DFT results

| Compound | Symmetry | Case | Functional | Remark | Result |
|---|---|---|---|---|---|
| N3 Nb2 Ta1 | No. 44 | neutral vacant N site (site 2 of 4), supercell size: 24 atoms | r2SCAN meta-GGA | - | density of states within about 0.4 eV of the Fermi energy 0.260 states/eV per atom |
| delta1-molybdenum mononitride | - | Na on the Mo site, sublattice concentration 1/27 | HSE06 hybrid DFT | - | density of states within about 0.4 eV of the Fermi energy 0.403 states/eV per atom |
| Cu1 Ni1 Pt1 Ru1 | No. 44 | - | MACE-MPA-0 (machine-learned potential) | - | formation energy per atom 0.11 eV/atom |
| As2 Cu1 Mg2 O8 | No. 2 | - | DFT (PBEsol) | - | average volume per atom 12.0 A^3/atom |
| TiAg3Zn12 | P4/mmm | - | PET-OMAD-S (machine-learned potential) | - | formation energy per atom -0.09 eV/atom |
| In1 Ni3 | No. 194 | Y on the In site, sublattice concentration 1/6 | r2SCAN meta-GGA | doubtful: it includes the strain energy of another functional's geometry | ΔE_sub -0.42 eV |
| (100) Cu2 Eu1 Si2 surface | No. 139 | 4.0-Å-thick slab | LDA (VWN) | - | magnetic moment 1.40 μB per atom |
| Co1 Mn1 Ni8 Pd2 | No. 107 | - | r2SCAN+rVV10 | - | density of states within about 0.4 eV of the Fermi energy 0.941 states/eV per atom; spin polarization P close to the Fermi level -65.87 %; maximum atom-resolved spin moment 3.710 μB |
| C2 Cd1 Co1 O6 | No. 148 | neutral Cd on the Co site, supercell size: 40 atoms | r2SCAN meta-GGA | - | theoretical HOMO-LUMO gap 1.624 eV |
| Cd2Zn3O5 | Imm2 | Ag substituting for Cd, 1 in 6 | DFT (PBEsol) | - | ΔE_sub 2.77 eV |
| disodium sulfite | No. 147 | neutral vacant Na site (site 1 of 3), supercell size: 36 atoms | DFT-LDA | - | total magnetic moment per cell 0.998 μB; maximum atom-resolved spin moment 0.056 μB |
| Co1 Fe2 Ni2 Pd1 | - | (100)-oriented slab, about 11 Å thick, orientation given in the ordered crystal's axes, with manganese in place of the outermost nickel | HSE06 hybrid DFT | - | magnetic moment 2.10 μB per atom |
| C3 Zr4 | No. 65 | - | WC | - | density of states within about 0.4 eV of the Fermi energy 0.435 states/eV per atom |
| Ti3AsSe3 | P63/m | (11-20) surface, 9.8 Å film | rMS-RPBEl | - | workfunction 4.15 eV |
| ordered WGe0.2Si1.8 | No. 107 | Ti on the W site (site 3 of 5), dopant: Ti, 10% | r2SCAN meta-GGA | - | lattice parameter along the a axis 3.221 Å; lattice parameter c 39.39 Å; avg. dopant–NN distance (10 neighbors) 2.618 Å; relative variation of the volume per atom 0.292 % |
| (001) Na3 Nb1 Se4 surface | No. 217 | 18.4-Å-thick slab | r2SCAN meta-GGA | - | ionization energy 6.00 eV |
| Al7 As4 P3 | No. 1 | Sb on the As site (site 4 of 4), sublattice concentration 1/8 | DFT (PBEsol) | - | ΔE_sub 0.87 eV |
| Nb3Rh7 | C2/m | - | HSE06 hybrid DFT | - | density of states within about 0.2 eV of the Fermi energy 0.550 states/eV per atom |
| Bi1 Cs1 K3 O12 Ta3 | No. 166 | - | DFT (PBEsol) | - | average volume per atom 13.4 A^3/atom |
| Al1 As2 In5 Sb4 | No. 6 | neutral vacant In site (site 4 of 5), 24 atoms per supercell, pure elements as reference | PET-OMat-S (machine-learned potential) | - | formation energy 2.78 eV |
| Au1 In2 Pd5 | No. 139 | neutral vacant Au site, 32 atoms per supercell, pure elements as reference | DFT (PBEsol) | - | formation energy 1.40 eV |
| Au3SbBi2 | Cmcm | - | DFT (PBEsol) | - | density of states within about 0.4 eV of the Fermi energy 0.417 states/eV per atom; Voigt–Reuss–Hill shear modulus 20.41 GPa; Young's modulus (Voigt–Reuss–Hill average) 57.10 GPa; Poisson's ratio νH in the Hill approximation 0.399; aggregate compressional wave velocity VP 3.074 km/s; vt (polycrystal) 1.260 km/s |
| stannite Cu2HgGeS4 | I-42m | O substituting for S, 1 in 16 | r2SCAN meta-GGA | - | lattice parameter along the a axis 5.480 Å; lattice parameter c 10.36 Å; avg. dopant–NN distance (4 neighbors) 2.161 Å; relative variation of the volume per atom -2.386 % |
| Zn4TeS3 | P-43m | - | DFT (PBEsol) | doubtful | ε∞ (isotropic average) 6.939; mean long-wavelength refractive index 2.634 |